DFT results

* Cu₃Ta₇O₁₉ (space group P6₃/mcm, No. 193): r2SCAN+U (remark: with a line 96% as strong at 266 cm⁻¹) frequency of the most intense IR-active mode 457 cm^-1